Calculations on YCoGe₅ (P4/mmm, no. 123) with DFT (LDA) yield a calculated bandgap energy of 0.00 eV.
With DFT (LDA), we obtain for ordered W₀.₂₅Mo₀.₇₅N (P-3m1, no. 164) a calculated bandgap energy of 0.00 eV.
Calculations on La2YLuO6 (P3m1) with HSE06@PBE yield a calculated bandgap energy of 6.00 eV.
Calculations on Mg₄CBr₄ (I4/mmm, no. 139) (under 3 GPa) with HSE06@PBE yield a calculated bandgap energy of 1.98 eV.
With HSE06@PBE, we obtain for zinc indate (ZnIn₂O₄) (Pnma, no. 62) (under 6 GPa) a calculated bandgap energy of 2.25 eV.
Calculations on Sb2O5 (P21/c) (-1.6% biaxial strain in the (100) plane) with DFT-HSE06 yield a calculated bandgap energy of 2.05 eV. Experiment gives Sb2O5 (phase not stated) a band gap of 3.0 eV (anodic passive film on the metal).
Calculations on B₁₂PbSn (P4/mmm, no. 123) (under 3 GPa) with PW91 yield a calculated bandgap energy of 0.83 eV.
With DFT (LDA), we obtain for ZrVMnOs (F-43m) a calculated bandgap energy of 0.00 eV.